Simulation summary

orthorhombic Sc2Cu2Al2InSn (Cmmm, no. 65)
functional: OFR2
remark: doubtful: it includes the strain energy of another functional's geometry
energy of mixing from ScCuAlSn and ScCuAlIn in the Pmmm structure: -4.873 meV/atom